Formula & Case & Method & Remark & Result \\
\hline
clean (110) surface of molybdenum & reaction [C2H5O]* + Hf(NMe2)4 → NMe2* + [C2H5O]Hf(NMe2)3 (Hf(NMe2)4 = tetrakis(dimethylamido)hafnium) at a full inhibitor layer of ethanol (bound by EtOH → C2H5O* + ½ H2; 5.9 per nm²), 1.54 nm² cell & optB88-vdW//r2SCAN+rVV10 & not checked against measurements; the separated products may be too high & energy of the separated products relative to the separated reactants 0.71 eV \\
clean (110) surface of tungsten & reaction [C5H7O2]* + MoF6 → F* + [C5H7O2]MoF5* at a full inhibitor layer of acetylacetone (enol) (bound by Hacac → C5H7O2* + ½ H2; 2.7 per nm²), 1.48 nm² cell & rev-vdW-DF2//r2SCAN+rVV10 & not checked against measurements & E(adsorbed products) − E(separated reactants) -0.38 eV \\
reaction dmap* + O* → CH3N(CH2)CH2CH(CH3)O* + OH* on Ni(111) & dmap: 1-dimethylamino-2-propoxide & r2SCAN+rVV10//rev-vdW-DF2 & not checked against measurements & ΔE of reaction with adsorbates at infinite separation 0.15 eV \\
amorphous SiO$_2$ with 4.1×10¹⁴ OH/cm² & reaction [C4H7O2]* + Ru(EtCp)2 → EtCp* + [C4H7O2]Ru(EtCp) (Ru(EtCp)2 = bis(ethylcyclopentadienyl)ruthenium) at a full inhibitor layer of butanoic acid (bound by nPrCOOH + OH* → C4H7O2* + H2O; 3.4 per nm²), less one molecule per cell,, 1.45 nm² cell & r2SCAN+rVV10 & not checked against measurements; one patch of a glass that a learned potential made; the slab has a lower form & E(adsorbed products) − E(separated reactants) 1.93 eV; energy of the separated products relative to the separated reactants 2.77 eV \\
otherwise H-passivated Si(001)-2×1 surface & reaction GeH2(g) → GeH2* (addition to dangling bonds; the Ge atom bridges the two sites) at the two atoms of one dimer (bare Si and bare Si), 2.36 nm² cell & HSE06-D3(BJ)//r2SCAN+rVV10 with a ωB97M-V cluster correction & not checked against measurements & ΔE$_{rxn}$ from the separated reactants to the product -2.91 eV \\
reaction Co(iPr-amd)2* + O* → Co(CH3CH(CH2)NC(CH3)NCH(CH3)CH3)(iPr-amd)* + OH* on Co(0001) & iPr-amd: N,N'-diisopropylacetamidinate & optB88-vdW//rev-vdW-DF2 & this method puts whole depositions too far uphill & ΔE of reaction with adsorbates at infinite separation -0.07 eV \\
elementary step CH$_3$CH(CH$_3$)OH* → CH$_3$CH(CH$_3$)O* + H* over the silicon-terminated (021) facet of C49-phase TiSi$_2$ (axis convention a < c < b) & - & RPBE//rev-vdW-DF2 & not checked against measurements & ΔE of reaction with adsorbates at infinite separation -1.01 eV \\
reaction HCl* → Cl* + H* on Ni/Si-terminated NiSi(111) precovered with 3.5 Cl per nm² & 1.16 nm² cell & r2SCAN+rVV10//rev-vdW-DF2 & not checked against measurements; the layer rearranges into a higher form than its reference, and a lower one may exist & ΔE of reaction with adsorbates at infinite separation -1.10 eV \\
OH-terminated disordered RuO$_2$ layer on Ru(0001) at 3.8 OH/nm², modelling native ruthenium oxide & reaction [C2H3O2]* + Ru(tmm)(CO)3 → [C2H3O2]Ru(tmm)(CO)2* + CO (Ru(tmm)(CO)3 = tricarbonyl(trimethylenemethane)ruthenium) at a full inhibitor layer of acetic acid (bound by AcOH + OH* → C2H3O2* + H2O; 3.8 per nm²), less one molecule per cell,, 1.57 nm² cell & optB88-vdW//r2SCAN+rVV10 & not checked against measurements; its electronic state is in doubt; one patch of a glass that a learned potential made; the reference layer relaxed to a lower form & E(adsorbed products) − E(separated reactants) 0.59 eV; energy of the separated products relative to the separated reactants 0.89 eV \\
dissociation of adsorbed SiO into adsorbed O and Si on Al/Rh-terminated RhAl(110) & - & optB88-vdW//rev-vdW-DF2 & not checked against measurements & ΔE of reaction with adsorbates at infinite separation 0.45 eV \\
CH$_3$N(C)CHCHN(CH$_2$)CH$_2$ dissociation into CH$_2$N(CH$_2$)CHCH and CH$_3$NC on the Ni-terminated (100) surface of δ-Ni$_2$Si (lattice axes b < a < c) & - & optB88-vdW//rev-vdW-DF2 & not checked against measurements & ΔE of reaction with adsorbates at infinite separation -0.42 eV \\
amorphous HfO$_2$ surface with an F coverage of 6.7 nm⁻² & etch step *HfF4 + HCl(g) → *HfF4-Cl + H (on 1 O) (HCl splitting its H-Cl bond), at a site where one Hf atom starts bonded to O at 1.96, O at 2.03, O at 2.03, F at 2.16, F at 2.18, F at 2.25, F at 2.43 Å, 1.19 nm² cell & RPBE//r2SCAN+rVV10 & not checked against measurements; one patch of a glass that a learned potential made; one site of one small amorphous model; other bonds change too; the product isn't quite the equation's; the surface is metastable, as it has a lower form & ΔE from the separated reactants to the product -0.50 eV \\
zinc-blende ZnS(110), with one H2S for each top Zn, a third of them split into SH and H & etch step *Zn + *SH + HBr(g) → *Zn-Br + H2S(g) (HBr turning SH into H2S), 1.22 nm² cell & rev-vdW-DF2//r2SCAN+rVV10 & not checked against measurements; the product is barely a minimum; the reference surface relaxed to a lower form & reaction energy to the adsorbed products, referenced to the separated reactants, excluding desorption -0.09 eV \\
elementary step CH$_2$C(C)CH* + * → CH$_2$CCH* + C* on Ru(10$\bar{1}$1) & - & optB88-vdW//rev-vdW-DF2 & not checked against measurements & ΔE of reaction with adsorbates at infinite separation -0.69 eV \\
Si$_{0.5}$Ge$_{0.5}$(100)-2×1 capped with one Cl per dimer atom & etch step (*Ge)(*Si)SiCl2 + Cl2(g) → (*Si)SiCl3 + *GeCl (Cl2 breaking the Si-Ge back bond; once the site has reacted with 1 Cl2), 1.22 nm² cell & RPBE//r2SCAN+rVV10 & not checked against measurements; includes the strain of a crowded layer; one random arrangement of the alloy; other bonds change too & reaction energy relative to the separated reactants, at the most favorable site found -0.89 eV \\
CHCO* dissociation to CHC* + O* on O/Rh(111) with an initial coverage of 6.0 O atoms/nm² & 1.01 nm² cell & optB88-vdW//rev-vdW-DF2 & not checked against measurements & ΔE of reaction with adsorbates at infinite separation 1.15 eV \\
amorphous TiO$_2$ with 4.1×10¹⁴ OH/cm² & reaction O-H* + Ti(NMe2)4 → O-Ti(NMe2)3* + HNMe2 (Ti(NMe2)4 = tetrakis(dimethylamido)titanium) at a full inhibitor layer of butanethiol (bound by BuSH + OH* → C4H9S* + H2O; 2.7 per nm²), 1.46 nm² cell & HSE06-D3(BJ)//r2SCAN+rVV10 & not checked against measurements; a surface atom is drawn up, over an unknown barrier; one patch of a glass that a learned potential made; the separated products may be too high & energy of the separated products relative to the separated reactants -0.75 eV \\
the reaction Mo((CH3)3CN)2(N(CH3)2)* → Mo((CH3)3CN)(N(CH3)2)* + (CH3)3CN* on Si-terminated Mo3Si(110) & - & optB88-vdW//rev-vdW-DF2 & this method puts whole depositions too far uphill & ΔE of reaction with adsorbates at infinite separation -0.58 eV \\
clean (111) surface of copper & reaction [C6H4N3]* + Hf(NMe2)4 → NMe2* + [C6H4N3]Hf(NMe2)3* (Hf(NMe2)4 = tetrakis(dimethylamido)hafnium) at a full inhibitor layer of benzotriazole (bound by benzotriazole → C6H4N3* + ½ H2; 4.7 per nm²), less one molecule per cell,, 1.48 nm² cell & rev-vdW-DF2//r2SCAN+rVV10 & not checked against measurements & E(adsorbed products) − E(separated reactants) 0.92 eV \\
H-covered Si(001)-2×1 doped with a single P atom at the first atom's dimer-partner site & reaction H* + H* → H2(g) (recombinative desorption) at neighbouring atoms of two dimers in one row (Si-H and Si-H), no H on P, 2.36 nm² cell & RPBE//r2SCAN+rVV10 & not checked against measurements & reaction energy to the separated products 2.10 eV; ΔE$_r$ to the adsorbed product state, prior to desorption 2.12 eV; energy required to desorb the gaseous product -0.02 eV \\
amorphous Si$_3$N$_4$, surface groups: 4.3 NH$_2$/nm² + 4.3 NH/nm² & reaction [C5H9O2]* + MoO2Cl2 → Cl* + [C5H9O2]MoO2Cl at a full inhibitor layer of pivalic acid (bound by tBuCOOH + NH2* → C5H9O2* + NH3; 3.4 per nm²), 1.16 nm² cell & optB88-vdW//r2SCAN+rVV10 & not checked against measurements; its edge-sharing tetrahedra may be unusually reactive; one patch of a glass that a learned potential made; the slab has a lower form & energy of the separated products relative to the separated reactants 0.47 eV \\
SiH$_3$F* dissociation to SiH$_2$F* + H* over the hexagonal MoSi$_2$(10$\bar{1}$1) surface with Si termination & - & rev-vdW-DF2 & not checked against measurements; the surface itself rearranges; a pose with a barely broken bond is lower & ΔE of reaction with adsorbates at infinite separation -0.93 eV \\
the reaction cyclo[CH(SiH3)CHCHCHCH]* → cyclo[CH(SiH2)CHCHCHCH]* + H* on Si-terminated IrSi(011) (axes b < a < c) & - & rev-vdW-DF2 & not checked against measurements & ΔE of reaction with adsorbates at infinite separation -1.43 eV \\
clean TiN(100) & reaction Ru(tmm)(CO)3 → Ru(tmm)(CO)2* + CO* (Ru(tmm)(CO)3 = tricarbonyl(trimethylenemethane)ruthenium) at a full inhibitor layer of trimethoxy(propyl)silane (bound by Si(nPr)(OMe)3 → SiC5H13O2* + CH3O*; 1.7 per nm²), 1.78 nm² cell & r2SCAN+rVV10 & not checked against measurements & E(adsorbed products) − E(separated reactants) 0.22 eV \\
reaction Ti(C2H5)CpCl2* + H* → TiCpCl2* + C2H6* on Al-terminated γ-TiAl(110) & - & optB88-vdW//rev-vdW-DF2 & this method puts whole depositions too far uphill & ΔE of reaction with adsorbates at infinite separation -0.77 eV \\
dissociation of adsorbed BBB into adsorbed B2 and B on the Al/Ni-terminated NiAl(110) surface & - & r2SCAN+rVV10//rev-vdW-DF2 & not checked against measurements; the surface itself rearranges & ΔE of reaction with adsorbates at infinite separation 0.01 eV \\
elementary step Al(C$_2$H$_5$)$_2$* + CuI* → Al(C$_2$H$_5$)$_2$I* + Cu* on Al-terminated θ-CuAl$_2$(001) & - & r2SCAN+rVV10//rev-vdW-DF2 & this method puts whole depositions too far uphill; the surface itself rearranges & ΔE of reaction with adsorbates at infinite separation -0.01 eV \\
clean In$_2$O$_3$(111), bixbyite (D5_3) structure & ligand transfer O* + SiF4 → O-SiF3* + F*, which hands F to a top In atom (originally bonded to 5 O), 1.78 nm² cell & HSE06-D3(BJ)//r2SCAN+rVV10 & not checked against measurements; the ligand ends on another atom & ΔE from the separated reactants to the product -1.53 eV \\
the reaction CH3NH2* → CH3NH* + H* on Si-terminated TiSi(210) (axes b < c < a) & - & r2SCAN+rVV10//rev-vdW-DF2 & not checked against measurements & ΔE of reaction with adsorbates at infinite separation 0.29 eV \\
Mo(NH$_2$)I* + H* → Mo(NH$_2$)* + HI* on the Mo/N-terminated β-Mo$_2$N(001) surface & - & RPBE//rev-vdW-DF2 & this method puts whole depositions too far uphill; the program warned about an electronic state & ΔE of reaction with adsorbates at infinite separation 2.57 eV \\
dissociation of adsorbed HF into adsorbed F and H on Ir(111) & - & r2SCAN+rVV10//rev-vdW-DF2 & not checked against measurements & ΔE of reaction with adsorbates at infinite separation -0.24 eV \\
the reaction Al(CH3)Br* → Al(CH3)* + Br* on Al-terminated Al3Ti(110) & - & RPBE//rev-vdW-DF2 & this method puts whole depositions too far uphill & ΔE of reaction with adsorbates at infinite separation 0.12 eV \\